SrZn3Sb3 (strontium zinc antimonide) [R-3, No. 148], neutral V_{Sr}, 28-atom cell by r2SCAN meta-GGA => average outward displacement of the defect's nearest neighbors -0.111 Å, maximum host-atom displacement 0.113 Å
intermetallic LaAu4AgGa2 [R-3m, No. 166], neutral Ga_{Ag}, 32-atom cell by r²SCAN+D3(BJ) => DOS within ~0.4 eV of EF 0.345 states/eV per atom
intermetallic Pt3AuZn2(110) surface [P4/mmm, No. 123], 8.0 Å film by DFT (PBEsol) => DOS within ~0.2 eV of EF 0.402 states/eV per atom
InSiTe3 [P-31m, No. 162], Rh_{Te}, 1 in 18 by HSE06+D3(BJ) => calculated max. energy gap near EF 0.498 eV, calculated E_LUMO − E_HOMO 0.498 eV, net spin magnetic moment per cell 1 Bohr magnetons, highest spin magnetic moment among all atomic sites 0.653 Bohr magnetons